First-principles data

Within PBE, Au(Ag)[0] in AgAu (R-3m) (periodic cell with 32 atoms) is found to have an average outward movement of the atoms coordinating the defect site of 0.003 Å and a maximum host-atom displacement Δr_max of 0.009 Å.